Simulation summary

| formula | space group | case | theory | remark | result |
|---|---|---|---|---|---|
| AuBiH<sub>4</sub>O<sub>4</sub> | P2/m | - | MACE-MPA-0 (machine-learned potential) | doubtful: it includes the strain energy of another functional's geometry | E<sub>form</sub> -0.95 eV atom⁻¹ |
| Al<sub>2</sub>GaIn<sub>4</sub>P<sub>7</sub> | R3m | - | SCAN | doubtful: the cell isn't fully relaxed | CBM effective mass 0.14 m0 |
| GeSiTi<sub>2</sub> | C2/m | biaxial ε<sub>∥</sub> = -3.6%, (001) plane | vdW-DF-cx | - | electronic density of states near the Fermi level (within about 0.2 eV) 0.483 states/eV per atom; mean carrier speed at the Fermi energy 3.507 10⁵ m/s |
| O<sub>5</sub>SnW | Cm | biaxial ε<sub>∥</sub> = +1.5%, (001) plane | r²SCAN | - | CBM effective mass 1.70 m0 |